Calculations on an O atom (bonded to 2 In, 1 Ga and 1 Zn at 1.96 to 2.53 Å) in In-Ga-Zn oxide (amorphous, 5:1:3 metal atomic ratio) (pristine, quenched model 4) with HSE06 on r2SCAN geometries (remark: such values missed their lab check; a learned potential made the glass; the sign means little, as η is near 1) yield a ¹⁷O quadrupole coupling C_Q (eQV_zz/h) of -2.79 MHz.
With LAK on r2SCAN geometries, we obtain for an O atom (bonded to 3 Zn; to 1 In and 3 Zn without the defect; 1.58 Å from the defect) at interstitial H (charge -1; as a hydroxyl; nearest metals Zn at 2.3 Å, Zn at 2.3 Å, In at 2.5 Å, Zn at 2.6 Å and Zn at 2.6 Å) in amorphous In-Zn oxide (In:Zn = 1:5) (remark: such values missed their lab check; a learned potential made the glass; it may ionize in a larger cell; metals trap two of the electrons, and in HSE06 such forms are almost never as stable as charge +1; includes a lasting rearrangement of the glass) a ¹⁷O quadrupole coupling C_Q (eQV_zz/h) of 2.36 MHz.
With LAK on r2SCAN geometries, we obtain for an O atom (bonded to 2 Ga and 1 Zn; 2.80 Å from the defect) at an O vacancy holding one H (charge +1; as H on metal; the missing O was bonded to 1 In, 1 Ga and 2 Zn; nearest metals Ga at 1.7 Å, In at 2.2 Å, Zn at 2.9 Å, Zn at 3.0 Å and Zn at 3.0 Å) in amorphous In-Ga-Zn oxide (In:Ga:Zn = 3:1:2) (remark: such values missed their lab check; a learned potential made the glass; includes a lasting rearrangement of the glass) a ¹⁷O quadrupole coupling C_Q (eQV_zz/h) of 4.01 MHz.
With HSE06 on r2SCAN geometries, we obtain for an O atom (bonded to 2 In, 1 Ga and 1 Zn; 2.78 Å from the defect) at an O vacancy holding one H (charge +1; as H on metal; the missing O was bonded to 1 In, 1 Ga and 1 Zn; nearest metals Zn at 1.8 Å, In at 2.0 Å, Ga at 2.8 Å, Zn at 3.0 Å and Zn at 3.3 Å) in reduced-density amorphous InGaZnO4 (ρ = 5.24 g cm⁻³) (remark: such values missed their lab check; a learned potential made the glass; the structure isn't a minimum in HSE06) a ¹⁷O quadrupole coupling C_Q (eQV_zz/h) of 3.43 MHz.
With HSE06 on r2SCAN geometries, we obtain for an O atom (of a hydroxyl; neighbours Ga at 1.91 Å (which has 5 O), In at 2.16 Å (6 O); H at 0.979 Å; 0.98 Å from the defect) at interstitial H (charge +1; as a hydroxyl; nearest metals Ga at 2.4 Å, Ga at 2.7 Å, In at 2.7 Å, Zn at 2.8 Å and Ga at 2.9 Å) in amorphous In-Ga-Zn oxide (In:Ga:Zn = 2:3:1) (remark: such values missed their lab check; a learned potential made the glass; the sign means little, as η is near 1) a ¹⁷O quadrupole coupling C_Q (eQV_zz/h) of -5.76 MHz and an asymmetry parameter η of the electric field gradient tensor of 0.93.
Calculations on an O atom (bonded to 3 Ga; 2.64 Å from the defect) at interstitial H (charge +1; as a hydroxyl; nearest metals Ga at 2.5 Å, Ga at 2.7 Å, In at 2.7 Å, In at 2.7 Å and Ga at 2.8 Å) in In-Ga-O in the amorphous phase (In:Ga at. ratio 1:1) with r2SCAN meta-GGA (remark: such values missed their lab check; a learned potential made the glass) yield a ¹⁷O quadrupole coupling C_Q (eQV_zz/h) of 5.93 MHz and an asymmetry parameter η of the electric field gradient tensor of 0.31.
Calculations on an O atom (bonded to 3 Ga; 3.93 Å from the defect) at interstitial H (charge -1; as a hydroxyl; nearest metals Ga at 2.4 Å, Ga at 2.4 Å, Ga at 2.5 Å, Ga at 2.8 Å and Ga at 3.2 Å) in Ga2O3 (amorphous) with HSE06 on r2SCAN geometries (remark: such values missed their lab check; a learned potential made the glass; metals trap two of the electrons, and in HSE06 such forms are almost never as stable as charge +1; includes a lasting rearrangement of the glass) yield a ¹⁷O quadrupole coupling C_Q (eQV_zz/h) of 5.34 MHz.
Calculations on an O atom (bonded to 1 In, 1 Ga and 2 Zn; 3.18 Å from the defect) at an O vacancy holding two H (charge +2; as one H on metal and a hydroxyl; the missing O was bonded to 1 In, 2 Ga and 1 Zn; nearest metals Zn at 1.8 Å, In at 2.0 Å, Ga at 2.4 Å, Ga at 2.8 Å and Ga at 3.2 Å) in In-Ga-Zn oxide (amorphous, 1:2:1 metal atomic ratio) with r2SCAN meta-GGA (remark: such values missed their lab check; a learned potential made the glass; includes a lasting rearrangement of the glass) yield a ¹⁷O quadrupole coupling C_Q (eQV_zz/h) of 2.61 MHz and an asymmetry parameter η of the electric field gradient tensor of 0.50.